Calculated properties

formula	case	functional	remark	result
Al(111) clean surface	reaction RuO4 → RuO3* + O* (dissociative adsorption), 1.10 nm² cell	r²SCAN+rVV10	not checked against measurements; other bonds change too	reaction energy (from the separated reactants to the product) -11.05 eV
reaction Mo(PhEt)2* → Mo(PhEt)* + PhEt* on Mo(321)	PhEt: ethylbenzene	optB88-vdW//rev-vdW-DF2	this method puts whole depositions too far uphill	reaction energy (each species adsorbed separately) -0.36 eV
the reaction Si3H8* → SiH3SiHSiH3* + H* on Si-terminated NiSi2(111)	-	RPBE//rev-vdW-DF2	not checked against measurements	reaction energy (each species adsorbed separately) -0.73 eV
the reaction AlH3I* → AlH2I* + H* on Al/Sc-terminated Al3Sc(111)	-	RPBE//rev-vdW-DF2	this method puts whole depositions too far uphill; a pose with a barely broken bond is lower	reaction energy (each species adsorbed separately) -0.60 eV
dissociation of adsorbed RuH2(PF3)2 into adsorbed RuH2(PF3) and PF3 on the Al-terminated RuAl(100) surface	-	optB88-vdW//rev-vdW-DF2	this method puts whole depositions too far uphill; an adsorbate has partly split	reaction energy (each species adsorbed separately) 0.08 eV
pristine (100) surface of TiN	reaction Ru(EtCp)2 → C14H17Ru* + H* (by C-H scission, with the H going to the surface's N; Ru(EtCp)2 = bis(ethylcyclopentadienyl)ruthenium), 1.16 nm² cell	r²SCAN+rVV10	not checked against measurements	reaction energy (from the separated reactants to the adsorbed products) -0.38 eV
dissociation of adsorbed W(CH) into W* and CH* on W(110)	-	optB88-vdW//rev-vdW-DF2	this method puts whole depositions too far uphill	reaction energy (each species adsorbed separately) -0.38 eV
the reaction cyclo[CH(SiH2)CHCHCHCH]* → cyclo[CH(SiH)CHCHCHCH]* + H* on Si-terminated tetragonal MoSi2(112)	-	r²SCAN+rVV10//rev-vdW-DF2	not checked against measurements; the surface itself rearranges	reaction energy (each species adsorbed separately) -0.14 eV